amorphous SiO$_{2}$ slab terminated by 4.1 F per nm², reaction F* + Hf(MeCp)2Me(OMe) → Me* + Hf(MeCp)2F(OMe) (Hf(MeCp)2Me(OMe) = methoxo(methyl)bis(methylcyclopentadienyl)hafnium), 1.45 nm² periodic slab model
functional: r2SCAN+rVV10
remark: one patch of a glass that a learned potential made; the slab has a lower form
r(C–Si) for the bond formed, product structure: 1.83 Å